According to DFT-r2SCAN, Ag2CuBa6 (P21/c) has a barium 5d density of states at the Fermi energy per eV per barium atom of 0.84, a copper 3d density of states at the Fermi energy per eV per copper atom of 0.033 and a silver 4d density of states at the Fermi energy per eV per silver atom of 0.018. At the DFT-r2SCAN level, MgPd2Ga5 (Immm) shows a resistivity × MFP, worst axis of 16.8 ×10⁻¹⁶ Ω m². According to DFT-r2SCAN, AmFrF6 (R-3) has an Am atomic magnetic moment μ(Am) of 3.81 μ_B and a F atomic magnetic moment μ(F) of -0.06 μ_B. According to DFT-r2SCAN, LaRh12B6 (R-3m) has a nearest-neighbour bond length d(Rh–B) of 2.20 Å and a nearest-neighbour bond length d(La–Rh) of 3.30 Å. According to r2SCAN+rVV10, CuCaBaTe3 (Cmcm) has a calculated Eg (with SOC) of 0.00 eV. At the r2SCAN+rVV10 level, Nb3SBrCl6 (P3m1) shows a calculated smallest direct gap of 1.02 eV. At the DFT-r2SCAN level, NiZnOS (P63mc) shows an average Bader volume of Zn of 11.8 Å3, an average Bader volume of Ni of 10.3 Å3, an average Bader volume of O of 13.2 Å3 and an average Bader volume of S of 19.4 Å3. According to DFT-r2SCAN, KInCr2O8 (R-3) has a K 3p electron count per atom (filled states) of 6.0, an occupied K 3p band center relative to the valence band maximum of -10.70 eV, an In 5s electron count per atom (filled states) of 0.5, an occupied In 5s band center relative to the valence band maximum of -5.14 eV, an In 5p electron count per atom (filled states) of 0.6 and an occupied In 5p band center relative to the valence band maximum of -3.61 eV. At the DFT-r2SCAN level, Ga4PtIr3Sr2 (P-4m2) shows a Ga 4p electron count per atom (filled states) of 2.2 and a barycentre of the filled part of the Ga 4p band referenced to the Fermi energy of -3.40 eV. At the DFT-r2SCAN level, Ga4Ni6Ba (P-6m2) shows a small-sphere absorption in water over the 400–700 nm range of 19 μm²/μm³ and a small-sphere absorption in water over the 700–1350 nm range of 5.0 μm²/μm³. According to DFT-r2SCAN, Am2NaK3O6 (C2/c) has an O 2p electron count per atom (filled states) of 4.9 and an occupied O 2p band center relative to the valence band maximum of -3.02 eV. At the DFT-r2SCAN level, La4Cu2N (C2/m) shows a magnetic moment per atom of 0.16 μ_B/atom. At the r2SCAN+rVV10 level, NiCrTe2 (P21/c) shows a V/N of 22.2 A^3/atom. According to DFT-r2SCAN, NbTa2TiC4 (P2/m) has an energy width ΔE of the hyperbolic window of 0.00 eV and a mean interband ε″ (800–2500 nm) of 12. According to DFT-r2SCAN, Al4Ga3CuLa2 (P-4m2) has a resistivity × MFP, worst axis of 61.4 ×10⁻¹⁶ Ω m². According to DFT-r2SCAN, InPd2Zr2 (P42/mnm) has a nearest-neighbour bond length d(Zr–Pd) of 2.74 Å and a nearest-neighbour bond length d(Pd–In) of 2.95 Å.